Computed values

the elementary step CNH2* → NH2* + C* on Mo3Si(110) with Si termination was studied in r2SCAN+rVV10//rev-vdW-DF2 (remark: the same calculation in rev-vdW-DF2 missed its lab check), where its activation energy (Ea) relative to the adsorbed reactant state equals 1.32 eV.
the product complex of the gas-phase ligand exchange In(CH3)3 + AlH3 → InH(CH3)2 + AlH2(CH3) (singlet) was studied in PBE0-D3(BJ)//ωB97X-D3(BJ) (remark: not checked against measurements), where its ΔH(298 K) relative to separated reactants equals -151.8 kJ/mol.
The reaction [C2H3O2]* + Ru(EtCp)(NC4H4) → EtCp* + [C2H3O2]Ru(NC4H4) (Ru(EtCp)(NC4H4) = (ethylcyclopentadienyl)(pyrrolyl)ruthenium) at a full inhibitor layer of acetic acid (bound by AcOH + OH* → C2H3O2* + H2O; 0.7 per nm²) on methylated amorphous SiO2 with 2.8 Si-CH3/nm² and 1.4 OH/nm² (model of SiOCH) (A = 1.45 nm² per cell) was studied in rev-vdW-DF2//r2SCAN+rVV10 (remark: not checked against measurements; one patch of a glass that a learned potential made; the by-product is still bonded; the slab may have a lower form), where its ΔE_rxn from separated reactants to the byproduct-bound intermediate equals 2.13 eV.
Within RPBE, copper (Fm-3m, No. 225) (relaxed (111)[11-2] shear, constant hydrostatic P = 4 GPa, stress and strain measured from the pressurized state) is found to have a Cauchy shear stress τ under 15.8% shear deformation of 2.10 GPa and a Cauchy shear stress τ under 17.5% shear deformation of 2.01 GPa.
gaseous AlH(NH2) (name: amidohydridoaluminium) was studied in ωB97M-V//ωB97X-D3(BJ), where its Al 3p character of the vertically ionized orbital equals 43 %, its Al 3s character of the vertically ionized orbital equals 32 %, its H 1s character of the vertically ionized orbital equals 13 %, its ionized-orbital character not attributable to occupied free-atom shells (vertical ionization) equals 6 % and its root-mean-square radius of the orbital emptied on vertical ionisation equals 1.7 Å.
Within r2SCAN+rVV10, the reaction HfCl3* → HfCl2* + Cl* (further dissociation; following HfCl4 → HfCl3* + Cl*; the grafted Hf is bonded to two O of the surface) on bare monoclinic ZrO2(-111) (A = 1.33 nm² per surface cell) is found to have a d(Cl–Zr) at the TS (bond formed) of 2.85 Å, a transition-state interatomic distance of the Hf–Cl bond broken in the reaction of 3.71 Å and a lower limit of the transition-state imaginary frequency of 72 1/cm.
single Rh atom on freestanding monolayer 1H-WS2 with a V_W defect was studied in RPBE on r2SCAN+rVV10 geometries (remark: not checked against measurements; a trap on the path costs more to leave; leaving the opening costs more), where its through-plane migration barrier across the sheet from the landing site equals 0.07 eV.
the gas-phase reaction SiH3(dmae) → SiH3 + dmae (dmae: 2-dimethylaminoethoxo) was studied in a collision-limit estimate on CCSD(T)//PBE0-D3(BJ) (remark: not checked against measurements), where its upper-bound log10 k(p→∞) at 200 °C, with k in s⁻¹ equals -32.3, its upper-bound log10 k(p→∞) at 300 °C, with k in s⁻¹ equals -23.3 and its upper-bound log10 k(p→∞) at 400 °C, with k in s⁻¹ equals -16.9.
a free pair of neutral carbon and sulfur atoms (lowest potential curve found, separated-atom asymptote set to zero) was studied in scalar-relativistic PBE0 (remark: not checked against measurements), where its interaction energy ΔE_int at 0.07 Å equals 12348.4 eV, its interaction energy ΔE_int at 0.1 Å equals 7316.6 eV, its interaction energy ΔE_int at 0.125 Å equals 5146.8 eV, its interaction energy ΔE_int at 0.2 Å equals 2316.9 eV, its interaction energy ΔE_int at 0.25 Å equals 1509.4 eV and its interaction energy ΔE_int at 0.3 Å equals 1016.2 eV.
Within r2SCAN+rVV10//rev-vdW-DF2, IrF6 on Ir(111) with 11.6 preadsorbed Al atoms per nm² (in-plane cell area 1.03 nm²) (remark: the same calculation in rev-vdW-DF2 missed its lab check on clean surfaces; the surface itself rearranges; an adsorbed state may be short-lived; it may split as it lands; the search may have missed a lower arrangement of the layer) is found to have a binding energy to the surface (negative if bound) of -7.47 eV.
The reaction [S]* + Hf(NMe2)4 → NMe2* + [S]Hf(NMe2)3* (Hf(NMe2)4 = tetrakis(dimethylamido)hafnium) at a full inhibitor layer of benzenethiol (bound by PhSH → C6H5* + S* + ½ H2; 1.9 per nm²) on clean Ru(0001) (A = 1.57 nm² per cell) was studied in optB88-vdW//r2SCAN+rVV10 (remark: not checked against measurements), where its reaction energy with the products still adsorbed, referenced to the separated reactants equals 0.40 eV and its overall reaction energy, separated reactants to separated products equals 3.48 eV.
Within r2SCAN+rVV10//rev-vdW-DF2, Co(PF3)2 adsorbed on the Co/Si termination of CoSi2(110) (remark: the same calculation in rev-vdW-DF2 missed its lab check) is found to have a formation energy (reference phases: Co(s), HF(g), PH3(g), H2(g)) of -5.51 eV.
Within harmonic transition-state theory on optB88-vdW//rev-vdW-DF2, Ta(HF)(NH)F3* dissociation into Ta(NH)F3* + HF* on the nitrogen-terminated (10-11) surface of ε-TaN (remark: the same calculation in rev-vdW-DF2 missed its lab check on barriers; a reactant or product has no intact minimum) is found to have a decadic logarithm of the forward rate coefficient in s⁻¹ at 200 °C of 5.3, a decadic logarithm of the forward rate coefficient in s⁻¹ at 300 °C of 6.6 and a decadic logarithm of the forward rate coefficient in s⁻¹ at 400 °C of 7.6.
Within DFT (PBEsol), the triangular-microfaceted close-packed step (B step) between N-terminated (111) terraces of titanium(III) nitride (Fm-3m, No. 225) (unreconstructed single-layer step, vicinal (331) surface, terrace width 6.0 Å, second most stable edge termination in PBEsol at mid-range chemical potentials, lowest-coordinated atom N (CN 2), 0.33 excess N atoms per period relative to bulk and terraces) (remark: may include a rearrangement that the flat terrace's cell can't make) is found to have an E_step(unrelaxed) − E_step(relaxed) per step period of 181 meV.
surface-bound SiCl3F on silicon-terminated C54-TiSi2(111) was studied in rev-vdW-DF2, where its F–Si bond length in the adsorbate equals 1.59 Å and its Si–Cl bond length in the adsorbate equals 2.03 Å.
Within r2SCAN+rVV10, polar orthorhombic (Pca21) ZrO2 with Al on 6.25% of the cation sites and compensating vacancies on 1.56% of the O sites ((111) film at 0% biaxial strain, one quasi-random Zr30Al2O63 cell, single domain, axis 1 the long one and 3 along the polarization as counted from fluorite) (remark: not checked against measurements; functionals disagree widely) is found to have a 33 component of the piezoelectric stress tensor e of -1.51 C/m2.
Within ωB97M-V//ωB97X-D3(BJ), the F-loss channel forming MoOF⁻ in DEA to gaseous MoOF2 (remark: not checked against measurements) is found to have a thermochemical onset at 0 K of 4.20 eV.
Within PBEsol on rescaled r2SCAN geometries, the V_C–H complex in tungsten hemicarbide (P-31m, No. 162) (energetically preferred C site, H adjacent to 6 W, includes forming the vacancy, H2 gas as the hydrogen source, removed atom going to pure carbon) (remark: not checked against measurements) is found to have an E_sol (no ZPE) of 0.04 eV and an impurity solution energy after r2SCAN zero-point correction of 0.06 eV.
Within r2SCAN on r2SCAN+rVV10 geometries, a C atom (in C2H5Ga; bonded to 2 H, C and Ga) of reacted GaEt3 (split into C2H5Ga (on Rh) and 2 × C2H5 (on Rh)) on bare Rh(111) (coverage 1.01 per nm²) (remark: other products may be lower) is found to have a Bader effective charge of carbon in the ground state of -0.37 e, a Bader atomic charge q(C) in the core-hole final state, hole charge counted of -1.15 e and a ΔN_Bader of the adsorbate (core-hole state minus ground state, overestimates charge transfer) of 0.82.
gaseous Al(iBu)Cl2 (name: dichloro(isobutyl)aluminium) was studied in r2SCAN-D4//ωB97X-D3(BJ) (remark: not checked against measurements), where its adiabatic EA equals 0.97 eV and its vertical detachment energy (VDE) of the anion equals 2.01 eV.
Within RPBE//r2SCAN+rVV10, the reaction SiH2Br2(g) → SiH2Br* + Br* (dissociative adsorption) at the two atoms of one dimer (bare Si and bare Si) on otherwise Cl-terminated Si(001)-(2×1) (in-plane supercell area of 2.36 nm²) (remark: not checked against measurements) is found to have an E(pre-reaction complex) − E(surface) − E(gas-phase reactant) of 0.00 eV and an energy of reaction from isolated reactants to product of -1.24 eV.
Within r2SCAN with HSE06 band edges, the point defect W(Li) in ferroelectric lithium metatantalate (remark: an unsure finite-size correction) is found to have a ZPL position for hole capture by a center of charge +4 of 3.16 eV, an E_rel (h⁺ capture at q = +4) of 1.13 eV, an average vibrational quantum for hole capture by a center of charge +4 of 75 meV, a Huang–Rhys factor (lower bound) for hole capture in the +4 charge state of 15.1, a ΔEb (classical, nonradiative hole capture, q = +4) of 0.91 eV and an emission FWHM at 300 K for hole capture in charge state +4 of 0.72 eV.
the Rh_Cu defect 1.0 Å beneath the Al-terminated (001) surface of θ-CuAl2 was studied in rev-vdW-DF2 (remark: this method missed its lab check on pure metals), where its reaction energy ΔE for host + Rh(s) → Rh-substituted host + Cu(s) equals -1.83 eV and its segregation energy E_seg with respect to the same type of site at a depth of 3.5 Å (negative if this site is favoured) equals -0.11 eV.
Within r2SCAN+rVV10, the removal of one surface atom as AlF3(g) on structurally rearranged fluorine-bearing amorphous Al2O3 that has adsorbed 1.8 HF molecules per square nanometer (surface area of 1.11 nm² per cell) (remark: not checked against measurements; a rebuilt layer, which a real surface needn't reach; an upper bound; one patch of a glass that a learned potential made) is found to have an energy cost of removal at the easiest site found, with any ligands abstracted from the surface of 3.27 eV.